First-principles data

Compound & Symmetry & System & Method & Remark & Result \\
\hline
LiZnIn$_{2}$ & No. 166 & - & v2-sregTM & - & electronic density of states near the Fermi level (within about 0.2 eV) 0.382 states/eV per atom \\
Fe2Pt5Zn & I4/mmm & spins ferromagnetic & HSE & doubtful: it includes the strain energy of another functional's geometry & formation enthalpy -0.50 eV atom⁻¹ \\
Ge6SnSi3C6 & Pm & -1% biaxial strain in the (001) plane & PET-OMat-S (machine-learned potential) & - & E(ε) − E(0) 3.092 meV per atom; mean in-plane stress (negative in compression) -3.461 GPa \\
InB$_{2}$P$_{2}$Sb & No. 156 & - & HSE & doubtful: it includes the strain energy of another functional's geometry & formation enthalpy 0.20 eV atom⁻¹ \\
FePt$_{2}$Ni & No. 123 & +1.5% biaxial strain parallel to (001) & GGA-PBEsol & - & net spin moment 1.18 μB/atom \\
TaTi$_{2}$ & No. 227 & - & rMS-RPBEl & - & average volume per atom 17.4 Å³ per atom \\
BaLuP$_{2}$O$_{8}$ & No. 164 & - & HSE12s+SOC & - & electronic density of states near the Fermi level (within about 0.4 eV) 0.600 states/eV per atom \\
C$_{13}$H$_{6}$F$_{4}$O$_{4}$S & No. 19 & - & SevenNet-0+D3(BJ) (machine-learned potential) & - & formation enthalpy -0.50 eV atom⁻¹ \\